| Crystal | Space group | Theory | Result |
|---|---|---|---|
| KMgP | P4/nmm, no. 129 | r2SCAN | Fröhlich polaron coupling constant αe of conduction-band electrons 0.89; Fröhlich polaron binding energy for electrons 30.4 meV; hole Fröhlich coupling constant α 2.13; Fröhlich polaron binding energy for holes 72.4 meV; average LO phonon energy 34 meV; high-frequency dielectric constant ε∞ used in the polaron model 5.34 |
| chalcopyrite CaGeN₂ | - | r2SCAN | Fröhlich polaron coupling constant αe of conduction-band electrons 1.05; Fröhlich polaron binding energy for electrons 68.3 meV; hole Fröhlich coupling constant α 1.83; Fröhlich polaron binding energy for holes 123.7 meV; high-frequency dielectric constant ε∞ used in the polaron model 5.19; static relative permittivity εs entering the polaron model 14.7 |